{"compound": "CdCu2Se3SiTe", "space_group": "Cm", "system": "Cr_Cu center, under the most favorable growth conditions for the defect", "method": "r2SCAN with HSE06 band edges", "defect formation energy E^f for a mid-gap Fermi level [eV]": 1.45}
{"compound": "Mg3WO6", "space_group": "R-3", "system": "interstitial O, in the growth that favours it most", "method": "r2SCAN with HSE06 band edges", "defect formation energy E^f for a mid-gap Fermi level [eV]": 2.63}
{"compound": "S3SeZr2", "space_group": "C2/m", "system": "H_i center, under the most favorable growth conditions for the defect", "method": "r2SCAN+rVV10 with HSE06 band edges", "remark": "further charges may be stable", "defect formation energy E^f for a mid-gap Fermi level [eV]": 0.75}
{"compound": "BaNb2O4", "space_group": "Pbcm", "system": "N_O center, site 8e, (x, y, z) = (0.01, 0.15, 0.5), μ limit with the lowest defect E_form", "method": "r2SCAN with HSE06 band edges", "defect formation energy E^f for a mid-gap Fermi level [eV]": 0.62}
{"compound": "chalcopyrite AgGaS2", "space_group": "I-42d", "system": "F_S center, under the most favorable growth conditions for the defect", "method": "r2SCAN with HSE06 band edges", "defect formation energy E^f for a mid-gap Fermi level [eV]": 1.18}
{"compound": "orthorhombic inverse perovskite OSiSr3", "system": "N_Si center, under the most favorable growth conditions for the defect", "method": "r2SCAN+rVV10 with HSE06 band edges", "defect formation energy E^f for a mid-gap Fermi level [eV]": 2.08}
{"compound": "BH7LiN", "space_group": "Pnma", "system": "C_N center, atomic chemical potentials pinned by the products of host decomposition", "method": "r2SCAN+rVV10 with HSE06 band edges", "defect formation energy E^f for a mid-gap Fermi level [eV]": 2.29}
{"compound": "Cd2HgSeTe2", "space_group": "Cmc21", "system": "Vac_Se center, under the most favorable growth conditions for the defect", "method": "r2SCAN+rVV10 with HSE06 band edges", "defect formation energy E^f for a mid-gap Fermi level [eV]": 1.25}
{"compound": "dolomite-type B2MgO6Sn", "system": "H_i center, under the most favorable growth conditions for the defect", "method": "r2SCAN with HSE06 band edges", "defect formation energy E^f for a mid-gap Fermi level [eV]": 1.07}
{"compound": "CoO3Y", "space_group": "Pnma", "system": "Co_Y center, atomic chemical potentials pinned by the products of host decomposition", "method": "r2SCAN with HSE06 band edges", "remark": "further charges may be stable", "defect formation energy E^f for a mid-gap Fermi level [eV]": 1.38}
{"compound": "FNaO4PY", "space_group": "C2/m", "system": "Zr_Y center, under the most favorable growth conditions for the defect", "method": "r2SCAN with HSE06 band edges", "defect formation energy E^f for a mid-gap Fermi level [eV]": 0.21}
{"compound": "LuBiO3", "space_group": "C2/c", "system": "O vacancy, site 8f at 0.15 0.04 0.83, in the growth that favours it most", "method": "r2SCAN with HSE06 band edges", "remark": "further charges may be stable", "defect formation energy E^f for a mid-gap Fermi level [eV]": 0.70}
{"compound": "Ba3O9Te2", "space_group": "P63/mmc", "system": "Sb_Te center, under the most favorable growth conditions for the defect", "method": "r2SCAN with HSE06 band edges", "remark": "further charges may be stable", "defect formation energy E^f for a mid-gap Fermi level [eV]": 0.88}
{"compound": "AsK2Mg2P", "space_group": "P4mm", "system": "Li_Mg center, under the most favorable growth conditions for the defect", "method": "r2SCAN+rVV10 with HSE06 band edges", "remark": "further charges may be stable", "defect formation energy E^f for a mid-gap Fermi level [eV]": -0.05}
{"compound": "rock-salt RbH", "space_group": "Fm-3m", "system": "Dy on Rb's site, in equilibrium with the phases into which the crystal would decompose", "method": "r2SCAN+rVV10 with HSE06 band edges", "remark": "further charges may be stable", "defect formation energy E^f for a mid-gap Fermi level [eV]": 0.54}
{"compound": "Al2CS", "space_group": "P-4m2", "system": "Vac_S center, under the most favorable growth conditions for the defect", "method": "r2SCAN with HSE06 band edges", "remark": "further charges may be stable", "defect formation energy E^f for a mid-gap Fermi level [eV]": 1.05}